When the reaction Si-O + HF → Si-F + H-O of one molecule with one Si-O bond in amorphous Si<sub>30</sub>B<sub>8</sub>O<sub>72</sub> (borosilicate glass, 4 B : 15 Si) (at one 1.63 Å bond picked as typical, with the attacked Si bonded to 4 O, and the leaving O to 2 Si at an angle of 126° to the bond, at the transition state) is calculated with r²SCAN+rVV10 (remark: the glass is a bond-switching model; the highest of 2 saddles), the magnitude of the imaginary frequency with all other glass atoms fixed is 409 cm⁻¹, the distance of the departing oxygen atom from the attacked silicon atom is 1.78 Å, the separation between the Si under attack and the incoming molecule's F is 1.95 Å, the separation between the incoming molecule's F and the transferred H is 1.28 Å and the separation between the departing oxygen and the hydrogen being transferred is 1.10 Å.
We ran r²SCAN+rVV10 on the reaction Si-N + HF → Si-F + H-N of one molecule with one Si-N bond in non-crystalline Si<sub>4</sub>O<sub>5</sub>N<sub>2</sub> (at one 1.62 Å bond picked for a low transition state, with the attacked Si bonded to 4 N, and the leaving N to 2 Si at an angle of 142° to the bond, at the transition state) (remark: a learned potential made the glass; the attacked bond doesn't fully break) and found that its magnitude of the imaginary frequency with all other glass atoms fixed is 532 cm⁻¹, its distance of the departing nitrogen atom from the attacked silicon atom is 1.67 Å, its separation between the Si under attack and the incoming molecule's F is 2.35 Å, its separation between the incoming molecule's F and the transferred H is 1.22 Å and its separation between the departing nitrogen and the hydrogen being transferred is 1.22 Å.
We ran r²SCAN+rVV10 on the reaction Si-CH3 + HBr → Si-Br + CH4 of one molecule with one Si-CH3 bond in organosilicate glass (SiCOH) with CH3/Si = 2/3 (Si<sub>27</sub>C<sub>18</sub>O<sub>45</sub>H<sub>54</sub> model) (at one 1.85 Å bond picked as typical, with the attacked Si bonded to 3 O and 1 C, and the leaving C to 3 H and 1 Si at angles of 108°, 112° and 113° to the bond, at the transition state) (remark: the glass is a bond-switching model; a higher saddle may lie on the way) and found that its magnitude of the imaginary frequency with all other glass atoms fixed is 280 cm⁻¹, its distance of the departing carbon atom from the attacked silicon atom is 2.13 Å, its separation between the Si under attack and the incoming molecule's Br is 3.47 Å, its separation between the incoming molecule's Br and the transferred H is 2.55 Å and its separation between the departing carbon and the hydrogen being transferred is 1.13 Å.
We ran r²SCAN+rVV10 on the reaction Al-O + HBr → Al-Br + H-O of one molecule with one Al-O bond in non-crystalline Al<sub>2</sub>O<sub>3</sub> (at one 1.74 Å bond picked as typical, with the attacked Al bonded to 4 O, and the leaving O to 3 Al at angles of 114° and 116° to the bond, at the transition state) (remark: a learned potential made the glass; other bonds change too; the highest of 2 saddles; the attacked bond doesn't fully break; a higher saddle may lie on the way; the search may have missed a lower form) and found that its magnitude of the imaginary frequency with all other glass atoms fixed is 876 cm⁻¹, its distance of the departing oxygen atom from the attacked aluminum atom is 1.75 Å, its separation between the Al under attack and the incoming molecule's Br is 2.90 Å, its separation between the incoming molecule's Br and the transferred H is 1.71 Å and its separation between the departing oxygen and the hydrogen being transferred is 2.71 Å.
We ran r²SCAN+rVV10 on the reaction Si-OH + HF → Si-F + H2O of one molecule with one Si-OH bond in OH-containing amorphous SiO<sub>2</sub> (OH/Si molar ratio 1/6, cell composition Si<sub>36</sub>O<sub>75</sub>H<sub>6</sub>) (at one 1.62 Å bond picked for a low transition state, with the attacked Si bonded to 4 O, and the leaving O to 1 H and 1 Si at an angle of 122° to the bond, at the transition state) (remark: the glass is a bond-switching model; the highest of 2 saddles) and found that its magnitude of the imaginary frequency with all other glass atoms fixed is 224 cm⁻¹, its distance of the departing oxygen atom from the attacked silicon atom is 1.74 Å, its separation between the Si under attack and the incoming molecule's F is 2.16 Å, its separation between the incoming molecule's F and the transferred H is 1.51 Å and its separation between the departing oxygen and the hydrogen being transferred is 1.01 Å.
When the reaction Si-N + NH3 → Si-NH2 + H-N of one molecule with one Si-N bond in SiBCN (amorphous, 8 at% H, model formula Si<sub>28</sub>B<sub>24</sub>N<sub>54</sub>C<sub>8</sub>H<sub>10</sub>) (at one 1.67 Å bond picked as typical, with the attacked Si bonded to 3 N and 1 C, and the leaving N to 3 Si at angles of 124° and 140° to the bond, at the transition state) is calculated with r²SCAN+rVV10 (remark: the glass is a bond-switching model; other bonds change too; the attacked bond doesn't fully break), the magnitude of the imaginary frequency with all other glass atoms fixed is 1428 cm⁻¹, the distance of the departing nitrogen atom from the attacked silicon atom is 1.74 Å, the separation between the Si under attack and the incoming molecule's N is 1.81 Å, the separation between the incoming molecule's N and the transferred H is 1.27 Å and the separation between the departing nitrogen and the hydrogen being transferred is 1.38 Å.
We ran r²SCAN+rVV10 on the reaction Si-N + CH3OH → Si-OCH3 + H-N of one molecule with one Si-N bond in amorphous silicon nitride with 20 at.% incorporated H (SiN:H, simulated as Si<sub>44</sub>N<sub>62</sub>H<sub>26</sub>) (at one 1.79 Å bond picked for a low transition state, with the attacked Si bonded to 1 H and 3 N, and the leaving N to 1 H and 2 Si at angles of 119° and 126° to the bond, at the transition state) (remark: the glass is a bond-switching model) and found that its magnitude of the imaginary frequency with all other glass atoms fixed is 425 cm⁻¹, its distance of the departing nitrogen atom from the attacked silicon atom is 2.07 Å, its separation between the Si under attack and the incoming molecule's O is 1.84 Å, its separation between the incoming molecule's O and the transferred H is 1.07 Å and its separation between the departing nitrogen and the hydrogen being transferred is 1.51 Å.
We ran r²SCAN+rVV10 on the reaction Si-CH3 + H2O → Si-OH + CH4 of one molecule with one Si-CH3 bond in a-SiCN:H (39 at.% H, Si<sub>36</sub>N<sub>22</sub>C<sub>28</sub>H<sub>54</sub>) (at one 1.86 Å bond picked for a low transition state, with the attacked Si bonded to 3 N and 1 C, and the leaving C to 3 H and 1 Si at angles of 109°, 112° and 113° to the bond, at the transition state) (remark: the glass is a bond-switching model) and found that its magnitude of the imaginary frequency with all other glass atoms fixed is 1173 cm⁻¹, its distance of the departing carbon atom from the attacked silicon atom is 2.22 Å, its separation between the Si under attack and the incoming molecule's O is 1.83 Å, its separation between the incoming molecule's O and the transferred H is 1.25 Å and its separation between the departing carbon and the hydrogen being transferred is 1.35 Å.
When the reaction Hf-O + H2 → Hf-H + H-O of one molecule with one Hf-O bond in non-crystalline HfO<sub>2</sub> (at one 2.35 Å bond picked for a low transition state, with the attacked Hf bonded to 6 O, and the leaving O to 3 Hf at angles of 101° and 139° to the bond, at the transition state) is calculated with r²SCAN+rVV10 (remark: a learned potential made the glass), the magnitude of the imaginary frequency with all other glass atoms fixed is 586 cm⁻¹, the distance of the departing oxygen atom from the attacked hafnium atom is 2.66 Å, the distance of the molecule's attacking hydrogen atom from the attacked hafnium atom is 2.25 Å, the distance between the attacking H of the molecule and the transferred H is 1.00 Å and the separation between the departing oxygen and the hydrogen being transferred is 1.23 Å.
We ran r²SCAN+rVV10 on the reaction Si-O + HF → Si-F + H-O of one molecule with one Si-O bond in non-crystalline Hf<sub>2</sub>Si<sub>2</sub>O<sub>5</sub>N<sub>2</sub> (at one 1.6 Å bond picked for a low transition state, with the attacked Si bonded to 3 O and 1 N, and the leaving O to 1 Si and 1 Hf at an angle of 137° to the bond, at the transition state) (remark: a learned potential made the glass; other bonds change too; the highest of 2 saddles; the attacked bond doesn't fully break) and found that its magnitude of the imaginary frequency with all other glass atoms fixed is 132 cm⁻¹, its distance of the departing oxygen atom from the attacked silicon atom is 1.69 Å, its separation between the Si under attack and the incoming molecule's F is 2.62 Å, its separation between the incoming molecule's F and the transferred H is 1.68 Å and its separation between the departing oxygen and the hydrogen being transferred is 1.00 Å.
When the reaction P=O + H2O → P(OH)-OH of one molecule with one P=O bond in PSG with a cation fraction P/(P + Si) of 1/9 (model Si<sub>32</sub>P<sub>4</sub>O<sub>74</sub>) (at one 1.45 Å bond picked for a low transition state and for a low product, with the attacked P bonded to 4 O, and the double bond's O to 1 P, at the transition state) is calculated with r²SCAN+rVV10 (remark: the glass is a bond-switching model), the magnitude of the imaginary frequency with all other glass atoms fixed is 962 cm⁻¹, the distance from the attacked P to the double bond's O is 1.53 Å, the separation between the P under attack and the incoming molecule's O is 2.08 Å, the separation between the incoming molecule's O and the transferred H is 1.32 Å and the distance from the double bond's O to the transferred H is 1.14 Å.
We ran r²SCAN+rVV10 on the reaction Si-N + H2O → Si-OH + H-N of one molecule with one Si-N bond in non-crystalline Si<sub>2</sub>N<sub>2</sub>O (at one 1.87 Å bond picked for a low product, with the attacked Si bonded to 1 O and 3 N, and the leaving N to 3 Si at angles of 89° and 153° to the bond, at the transition state) (remark: a learned potential made the glass; the highest of 2 saddles; a higher saddle may lie on the way) and found that its magnitude of the imaginary frequency with all other glass atoms fixed is 587 cm⁻¹, its distance of the departing nitrogen atom from the attacked silicon atom is 2.66 Å, its separation between the Si under attack and the incoming molecule's O is 1.82 Å, its separation between the incoming molecule's O and the transferred H is 1.11 Å and its separation between the departing nitrogen and the hydrogen being transferred is 1.63 Å.
We ran r²SCAN+rVV10 on the reaction Si-N + NH3 → Si-NH2 + H-N of one molecule with one Si-N bond in a-SiCN:H (21 at.% H, Si<sub>46</sub>N<sub>32</sub>C<sub>26</sub>H<sub>28</sub>) (at one 1.73 Å bond picked as typical, with the attacked Si bonded to 1 H, 2 N and 1 C, and the leaving N to 3 Si at angles of 123° and 126° to the bond, at the transition state) (remark: the glass is a bond-switching model; the attacked bond doesn't fully break) and found that its magnitude of the imaginary frequency with all other glass atoms fixed is 1040 cm⁻¹, its distance of the departing nitrogen atom from the attacked silicon atom is 1.93 Å, its separation between the Si under attack and the incoming molecule's N is 1.86 Å, its separation between the incoming molecule's N and the transferred H is 1.28 Å and its separation between the departing nitrogen and the hydrogen being transferred is 1.22 Å.
We ran r²SCAN+rVV10 on the reaction Si-CH3 + NH3 → Si-NH2 + CH4 of one molecule with one Si-CH3 bond in hydrogenated amorphous silicon carbide (SiC:H) with 42% H (modelled as Si40C44H60) (at one 1.86 Å bond picked for a low product, with the attacked Si bonded to 4 C, and the leaving C to 3 H and 1 Si at angles of 107°, 113° and 114° to the bond, at the transition state) (remark: the glass is a bond-switching model) and found that its magnitude of the imaginary frequency with all other glass atoms fixed is 366 cm⁻¹, its distance of the departing carbon atom from the attacked silicon atom is 2.84 Å, its separation between the Si under attack and the incoming molecule's N is 1.90 Å, its separation between the incoming molecule's N and the transferred H is 1.06 Å and its separation between the departing carbon and the hydrogen being transferred is 1.68 Å.
When the reaction Si-O + HF → Si-F + H-O of one molecule with one Si-O bond in hybrid organosilica glass (SiCOH) with CH<sub>2</sub> substituted for one in four bridging oxygens (simulation cell Si<sub>32</sub>C<sub>16</sub>O<sub>48</sub>H<sub>32</sub>) (at one 1.62 Å bond picked for a low transition state, with the attacked Si bonded to 3 O and 1 C, and the leaving O to 2 Si at an angle of 127° to the bond, at the transition state) is calculated with r²SCAN+rVV10 (remark: the glass is a bond-switching model; the attacked bond doesn't fully break), the magnitude of the imaginary frequency with all other glass atoms fixed is 509 cm⁻¹, the distance of the departing oxygen atom from the attacked silicon atom is 1.73 Å, the separation between the Si under attack and the incoming molecule's F is 2.00 Å, the separation between the incoming molecule's F and the transferred H is 1.32 Å and the separation between the departing oxygen and the hydrogen being transferred is 1.09 Å.
When the reaction Si-N + NH3 → Si-NH2 + H-N of one molecule with one Si-N bond in amorphous silicon nitride with excess silicon and 13 at.% incorporated H (SiN:H, simulated as Si<sub>52</sub>N<sub>56</sub>H<sub>16</sub>) (at one 1.78 Å bond picked as typical, with the attacked Si bonded to 3 N and 1 Si, and the leaving N to 3 Si at angles of 116° and 122° to the bond, at the transition state) is calculated with r²SCAN+rVV10 (remark: the glass is a bond-switching model; the attacked bond doesn't fully break), the magnitude of the imaginary frequency with all other glass atoms fixed is 1185 cm⁻¹, the distance of the departing nitrogen atom from the attacked silicon atom is 2.01 Å, the separation between the Si under attack and the incoming molecule's N is 1.93 Å, the separation between the incoming molecule's N and the transferred H is 1.32 Å and the separation between the departing nitrogen and the hydrogen being transferred is 1.24 Å.
We ran r²SCAN+rVV10 on the reaction Si-N + H2 → Si-H + H-N of one molecule with one Si-N bond in amorphous Si3N4 (at one 1.66 Å bond picked for a low transition state and for a low product, with the attacked Si bonded to 4 N, and the leaving N to 2 Si at an angle of 113° to the bond, at the transition state) (remark: a learned potential made the glass; the attacked bond doesn't fully break) and found that its magnitude of the imaginary frequency with all other glass atoms fixed is 293 cm⁻¹, its distance of the departing nitrogen atom from the attacked silicon atom is 1.70 Å, its distance of the molecule's attacking hydrogen atom from the attacked silicon atom is 2.19 Å, its distance between the attacking H of the molecule and the transferred H is 0.87 Å and its separation between the departing nitrogen and the hydrogen being transferred is 1.41 Å.
We ran r²SCAN+rVV10 on the reaction Si-O + H2 → Si-H + H-O of one molecule with one Si-O bond in FSG dielectric (SiOF) with [F] = 7 at.% (Si<sub>36</sub>F<sub>8</sub>O<sub>68</sub>) (at one 1.62 Å bond picked as typical, with the attacked Si bonded to 4 O, and the leaving O to 2 Si at an angle of 142° to the bond, at the transition state) (remark: the glass is a bond-switching model) and found that its magnitude of the imaginary frequency with all other glass atoms fixed is 1023 cm⁻¹, its distance of the departing oxygen atom from the attacked silicon atom is 1.84 Å, its distance of the molecule's attacking hydrogen atom from the attacked silicon atom is 1.64 Å, its distance between the attacking H of the molecule and the transferred H is 1.16 Å and its separation between the departing oxygen and the hydrogen being transferred is 1.11 Å.
When the reaction B-N + H2 → B-H + H-N of one molecule with one B-N bond in sp²-bonded amorphous phase of BN (at one 1.44 Å bond picked as typical, with the attacked B bonded to 3 N, and the leaving N to 3 B at angles of 110° and 119° to the bond, at the transition state) is calculated with r²SCAN+rVV10 (remark: the glass is a bond-switching model; other bonds change too), the magnitude of the imaginary frequency with all other glass atoms fixed is 1230 cm⁻¹, the distance of the departing nitrogen atom from the attacked boron atom is 1.65 Å, the distance of the molecule's attacking hydrogen atom from the attacked boron atom is 1.29 Å, the distance between the attacking H of the molecule and the transferred H is 1.00 Å and the separation between the departing nitrogen and the hydrogen being transferred is 1.43 Å.
When the reaction P-O + H2 → P-H + H-O of one molecule with one P-O bond in BPSG with an atomic ratio B:P:Si = 3:2:14 (modeled as Si<sub>28</sub>B<sub>6</sub>P<sub>4</sub>O<sub>75</sub>) (at one 1.57 Å bond picked as typical, with the attacked P bonded to 4 O, and the leaving O to 1 P and 1 Si at an angle of 128° to the bond, at the transition state) is calculated with r²SCAN+rVV10 (remark: the glass is a bond-switching model; the highest of 2 saddles; the H passes by way of another atom; a higher saddle may lie on the way), the magnitude of the imaginary frequency with all other glass atoms fixed is 1514 cm⁻¹, the distance of the departing oxygen atom from the attacked phosphorus atom is 1.61 Å, the distance of the molecule's attacking hydrogen atom from the attacked phosphorus atom is 1.79 Å, the distance between the attacking H of the molecule and the transferred H is 1.08 Å and the separation between the departing oxygen and the hydrogen being transferred is 3.20 Å.
We ran r²SCAN+rVV10 on the reaction Ge-S + H2O → Ge-OH + H-S of one molecule with one Ge-S bond in non-crystalline GeS<sub>2</sub> (at one 2.26 Å bond picked as typical, with the attacked Ge bonded to 4 S, and the leaving S to 2 Ge at an angle of 82° to the bond, at the transition state) (remark: a learned potential made the glass) and found that its magnitude of the imaginary frequency with all other glass atoms fixed is 124 cm⁻¹, its distance of the departing sulfur atom from the attacked germanium atom is 2.93 Å, its separation between the Ge under attack and the incoming molecule's O is 1.97 Å, its separation between the incoming molecule's O and the transferred H is 1.00 Å and its separation between the departing sulfur and the hydrogen being transferred is 2.06 Å.
When the reaction Ti-O + HF → Ti-F + H-O of one molecule with one Ti-O bond in non-crystalline TiO<sub>2</sub> (at one 1.78 Å bond picked for a low transition state, with the attacked Ti bonded to 5 O, and the leaving O to 2 Ti at an angle of 131° to the bond, at the transition state) is calculated with r²SCAN+rVV10 (remark: a learned potential made the glass; other bonds change too; the attacked bond doesn't fully break), the magnitude of the imaginary frequency with all other glass atoms fixed is 344 cm⁻¹, the distance of the departing oxygen atom from the attacked titanium atom is 1.87 Å, the separation between the Ti under attack and the incoming molecule's F is 2.46 Å, the separation between the incoming molecule's F and the transferred H is 1.16 Å and the separation between the departing oxygen and the hydrogen being transferred is 1.21 Å.
We ran r²SCAN+rVV10 on the reaction Si-O + HF → Si-F + H-O of one molecule with one Si-O bond in non-crystalline SiOₓ of composition x = 1.5 (Si<sub>44</sub>O<sub>66</sub> cell) (at one 1.66 Å bond picked for a low transition state, with the attacked Si bonded to 3 O and 1 Si, and the leaving O to 2 Si at an angle of 121° to the bond, at the transition state) (remark: the glass is a bond-switching model; the highest of 2 saddles) and found that its magnitude of the imaginary frequency with all other glass atoms fixed is 452 cm⁻¹, its distance of the departing oxygen atom from the attacked silicon atom is 1.79 Å, its separation between the Si under attack and the incoming molecule's F is 2.08 Å, its separation between the incoming molecule's F and the transferred H is 1.27 Å and its separation between the departing oxygen and the hydrogen being transferred is 1.11 Å.
We ran r²SCAN+rVV10 on the reaction Zr-O + NH3 → Zr-NH2 + H-O of one molecule with one Zr-O bond in non-crystalline ZrO<sub>2</sub> (at one 2.03 Å bond picked for a low transition state, with the attacked Zr bonded to 7 O, and the leaving O to 3 Zr at angles of 106° and 110° to the bond, at the transition state) (remark: a learned potential made the glass; other bonds change too; the attacked bond doesn't fully break) and found that its magnitude of the imaginary frequency with all other glass atoms fixed is 812 cm⁻¹, its distance of the departing oxygen atom from the attacked zirconium atom is 2.19 Å, its separation between the Zr under attack and the incoming molecule's N is 2.57 Å, its separation between the incoming molecule's N and the transferred H is 1.37 Å and its separation between the departing oxygen and the hydrogen being transferred is 1.15 Å.
When the reaction Mg-O + H2O → Mg-OH + H-O of one molecule with one Mg-O bond in non-crystalline MgAl<sub>2</sub>O<sub>4</sub> (at one 2.2 Å bond picked as typical, with the attacked Mg bonded to 5 O, and the leaving O to 2 Al and 2 Mg at angles of 90°, 95° and 106° to the bond, at the transition state) is calculated with r²SCAN+rVV10 (remark: a learned potential made the glass; other bonds change too), the magnitude of the imaginary frequency with all other glass atoms fixed is 250 cm⁻¹, the distance of the departing oxygen atom from the attacked magnesium atom is 3.16 Å, the separation between the Mg under attack and the incoming molecule's O is 2.60 Å, the separation between the incoming molecule's O and the transferred H is 0.99 Å and the separation between the departing oxygen and the hydrogen being transferred is 1.96 Å.
We ran r²SCAN+rVV10 on the reaction Si-O + HCl → Si-Cl + H-O of one molecule with one Si-O bond in organosilicate glass (SiCOH) with CH3/Si = 1/3 (Si<sub>30</sub>C<sub>10</sub>O<sub>55</sub>H<sub>30</sub> model) (at one 1.62 Å bond picked as typical, with the attacked Si bonded to 4 O, and the leaving O to 2 Si at an angle of 132° to the bond, at the transition state) (remark: the glass is a bond-switching model; the highest of 2 saddles) and found that its magnitude of the imaginary frequency with all other glass atoms fixed is 192 cm⁻¹, its distance of the departing oxygen atom from the attacked silicon atom is 2.00 Å, its separation between the Si under attack and the incoming molecule's Cl is 2.23 Å, its separation between the incoming molecule's Cl and the transferred H is 2.64 Å and its separation between the departing oxygen and the hydrogen being transferred is 0.97 Å.
When the reaction C=C + HF → C(F)-CH of one molecule with one C=C bond in hydrogenated amorphous carbon (a-C:H) with 36% H (modelled as C96H54) (at one 1.34 Å bond picked as typical, with the attacked C bonded to 3 C, and the double bond's other C to 1 H and 2 C at angles of 118° and 118° to the bond, at the transition state) is calculated with r²SCAN+rVV10 (remark: the glass is a bond-switching model), the magnitude of the imaginary frequency with all other glass atoms fixed is 1204 cm⁻¹, the distance from the attacked C to the double bond's other C is 1.40 Å, the separation between the C under attack and the incoming molecule's F is 2.18 Å, the separation between the incoming molecule's F and the transferred H is 1.38 Å and the distance from the double bond's other C to the transferred H is 1.26 Å.
When the reaction Si-O + HF → Si-F + H-O of one molecule with one Si-O bond in amorphous SiO<sub>2</sub> (low density) (at one 1.61 Å bond picked for a low transition state, with the attacked Si bonded to 4 O, and the leaving O to 2 Si at an angle of 125° to the bond, at the transition state) is calculated with r²SCAN+rVV10 (remark: the glass is a bond-switching model; the highest of 2 saddles), the magnitude of the imaginary frequency with all other glass atoms fixed is 669 cm⁻¹, the distance of the departing oxygen atom from the attacked silicon atom is 1.75 Å, the separation between the Si under attack and the incoming molecule's F is 1.87 Å, the separation between the incoming molecule's F and the transferred H is 1.20 Å and the separation between the departing oxygen and the hydrogen being transferred is 1.18 Å.
We ran r²SCAN+rVV10 on the reaction Si-O + H2O → Si-OH + H-O of one molecule with one Si-O bond in amorphous SiOCN with 11% H (modelled as Si40O40N18C10H14) (at one 1.67 Å bond picked for a low product, with the attacked Si bonded to 3 O and 1 C, and the leaving O to 2 Si at an angle of 172° to the bond, at the transition state) (remark: the glass is a bond-switching model) and found that its magnitude of the imaginary frequency with all other glass atoms fixed is 687 cm⁻¹, its distance of the departing oxygen atom from the attacked silicon atom is 2.11 Å, its separation between the Si under attack and the incoming molecule's O is 1.78 Å, its separation between the incoming molecule's O and the transferred H is 1.14 Å and its separation between the departing oxygen and the hydrogen being transferred is 1.29 Å.
We ran r²SCAN+rVV10 on the reaction Al-O + H2O → Al-OH + H-O of one molecule with one Al-O bond in non-crystalline Al<sub>2</sub>SiO<sub>5</sub> (at one 1.7 Å bond picked for a low transition state and for a low product, with the attacked Al bonded to 4 O, and the leaving O to 2 Al at an angle of 126° to the bond, at the transition state) (remark: a learned potential made the glass; other bonds change too; the attacked bond doesn't fully break) and found that its magnitude of the imaginary frequency with all other glass atoms fixed is 139 cm⁻¹, its distance of the departing oxygen atom from the attacked aluminum atom is 1.75 Å, its separation between the Al under attack and the incoming molecule's O is 2.77 Å, its separation between the incoming molecule's O and the transferred H is 1.17 Å and its separation between the departing oxygen and the hydrogen being transferred is 1.27 Å.
When the reaction Si-O + HF → Si-F + H-O of one molecule with one Si-O bond in methyl-terminated OSG (SiCOH) with Me/Si = 1.0 (Si<sub>22</sub>C<sub>22</sub>O<sub>33</sub>H<sub>66</sub> cell) (at one 1.63 Å bond picked for a low transition state, with the attacked Si bonded to 3 O and 1 C, and the leaving O to 2 Si at an angle of 132° to the bond, at the transition state) is calculated with r²SCAN+rVV10 (remark: the glass is a bond-switching model; the highest of 2 saddles; a higher saddle may lie on the way), the magnitude of the imaginary frequency with all other glass atoms fixed is 251 cm⁻¹, the distance of the departing oxygen atom from the attacked silicon atom is 1.77 Å, the separation between the Si under attack and the incoming molecule's F is 2.01 Å, the separation between the incoming molecule's F and the transferred H is 1.35 Å and the separation between the departing oxygen and the hydrogen being transferred is 1.06 Å.
We ran r²SCAN+rVV10 on the reaction Si-Si + NH3 → Si-NH2 + H-Si of one molecule with one Si-Si bond in hydrogenated amorphous silicon (a-Si:H) containing 10% hydrogen (H<sub>12</sub>Si<sub>108</sub> supercell) (at one 2.33 Å bond picked as typical, with the attacked Si bonded to 4 Si, and the leaving Si to 4 Si at angles of 98°, 99° and 102° to the bond, at the transition state) (remark: a learned potential made the glass; other bonds change too) and found that its magnitude of the imaginary frequency with all other glass atoms fixed is 1057 cm⁻¹, its r(Si_attacked···Si_leaving) is 2.70 Å, its separation between the Si under attack and the incoming molecule's N is 2.66 Å, its separation between the incoming molecule's N and the transferred H is 1.55 Å and its separation between the departing silicon and the hydrogen being transferred is 1.71 Å.